NbMoSe3Te (space group P3m1), -3% biaxial strain in the (0001) plane, other dimensions held by r²SCAN → N(E) within ~0.2 eV of EF 0.524 states/eV per atom
Mg4K2Cs2SbAs3 (space group I4mm), under biaxial strain of +0.75% in the (001) plane by PBEsol → average volume per atom 30.3 A^3/atom
Hg2CdMgSe4 (space group I-42m) by PET-OMAD-S+D3(BJ) (machine-learned potential) → lowest optical phonon frequency at Γ (imaginary shown as negative) 14.09 1/cm
MgSiO3 (space group R3c) by TPSS → harmonic average of the effective mass of holes over crystal directions 1.789 m0
BeZn3S2Se2 (space group R3m) by PBEsol → harmonic average of the effective mass of holes over crystal directions 0.362 m0, Voigt–Reuss–Hill shear modulus 35.60 GPa, E_Hill 92.16 GPa, elastic stiffness c11 128.0 GPa, elastic stiffness c12 49.69 GPa
AlAgS2 (space group P-4m2) by PET-OMat-S (machine-learned potential) → enthalpy of formation -0.74 eV per atom
CdI2-type SiS2, under biaxial strain of -1.5% in the (0001) plane by rVV10 → lowest optical phonon frequency at Γ (imaginary shown as negative) 224.4 1/cm
Nb2Ca4O9 (space group P6_3/m) by r2SCAN+D3(BJ) → average volume per atom 13.7 A^3/atom
Li4Cs4PoTe3 (space group I4mm) by PBEsol → lowest optical phonon frequency at Γ (imaginary shown as negative) 46.36 1/cm, ε∞ (isotropic average) 4.978, directionally averaged long-wavelength refractive index 2.231, birefringence n∥ − n⊥ relative to the optic axis -0.118
CaAgSb (space group P63mc) by PET-OMAD-S (machine-learned potential) → lowest optical phonon frequency at Γ (imaginary shown as negative) 71.10 1/cm
Mg3ZnS2Te2 (space group R3m) by r²SCAN → average volume per atom 26.8 A^3/atom
Ba2ZrSnO6 (space group P4/mmm) by r²SCAN → average volume per atom 14.5 A^3/atom
Al3P2As (space group Imm2), +1.5% biaxial strain in the (100) plane by PBEsol → strain energy Es 4.850 meV per atom, average in-plane normal stress (+ tensile, − compressive) 2.434 GPa
Ti2VSi2 (space group P4/mbm), -1% uniaxial strain along [110] by optB86b-vdW → N(E) within ~0.2 eV of EF 0.548 states/eV per atom
NiRhAl2 (space group R3m) by PET-OMat-S (machine-learned potential) → K0 136 GPa
ScGa2AlN4 (space group P-4m2) by PBEsol → harmonic average of the effective mass of holes over crystal directions 0.891 m0, Voigt–Reuss–Hill shear modulus 70.18 GPa, E_Hill 186.1 GPa, elastic stiffness c11 330.0 GPa, elastic stiffness c12 60.33 GPa
Zn2SrBaO2S2 (space group P3m1) by PBEsol → average volume per atom 19.7 A^3/atom
Ru3As7P5 (space group P1) by r²SCAN (remark: doubtful) → static dielectric constant 21.5
CuAg2SiSSe3 (space group Cm) by r²SCAN → mean distance d_avg of the 4 nearest atoms from the Cu site 2.385 Å
In4ZnAs4S (space group R3m) by PBEsol → average volume per atom 26.6 A^3/atom
SnGe4C (space group P3m1) by PBEsol (remark: without LO-TO splitting) → top zone-centre optical mode 604 1/cm
F (space group P6_3/m), external pressure of 4 GPa by rVV10 (remark: without LO-TO splitting) → top zone-centre optical mode 942 1/cm
Cu2SiS2Te (space group Imm2) by r²SCAN → average volume per atom 20.1 A^3/atom
Al4Ir6VTa (space group I4/mmm), +1.2% axial strain in the [001] direction by SevenNet-0 (machine-learned potential) → lowest optical phonon frequency at Γ (imaginary shown as negative) 41.32 1/cm